First-principles data

- Hf5NbPd2 (I4/mmm): SCAN+rVV10 (remark: doubtful: it includes the strain energy of another functional's geometry) enthalpy of mixing ΔH_mix from the Cmmm end members Nb3Pd and Hf3Pd -24.15 meV per atom